With r2SCAN+D4, we obtain for ZrGeSi2Te6 (R3) a volume per atom of 31.3 Å³ per atom.
Calculations on Pt8GaAlGe6 (Pm) with DFT (r2SCAN) yield a crystallographic density Dx of 13.42 g/cm^3, an energy relative to competing phases of -3 meV/atom and a crystal binding energy relative to isolated atoms of 5.29 eV/atom.
Calculations on In4SnBi2Te (P-42m) with r2SCAN+rVV10 yield a volume per atom of 36.9 Å³ per atom.
Calculations on the (21-31) surface plane of Zr2W3Os (R-3m) with DFT (r2SCAN) yield a work function of 3.69 eV.